compound & space group & system & theory & ε$_{zz}$ (z normal to the (0001) plane) [%] \\
\hline
Mo$_{2}$WSe$_{2}$Te$_{4}$ & P3m1 & -2% isotropic strain within the (0001) plane & r²SCAN+rVV10 & 0.870 \\
In$_{4}$ZnCdO$_{8}$ & R3m & -0.8% isotropic strain within the (0001) plane & HSE06 & 0.756 \\